Formula & Space group & Case & Theory & d(H···N) to the closest acceptor that N–H points towards [angstrom] & D···A distance (N–H···N, nearest acceptor faced by the bond) [angstrom] & N-H···N angle to the nearest acceptor that the N-H bond points toward [deg] \\
\hline
wurtzite gallium mononitride & #186 & hydrogen interstitial defect paired with a nitrogen interstitial, charge +1, C1 symmetry, atom: the defect's H, with 1 N as neighbours & r²SCAN & 2.07 & 2.98 & 145 \\
cubic boron nitride & - & vacancy on the boron sublattice paired with a hydrogen interstitial defect, charge 0, C3v symmetry, atom: the defect's H, with 1 N as neighbours & r²SCAN & 2.01 & 2.76 & 128 \\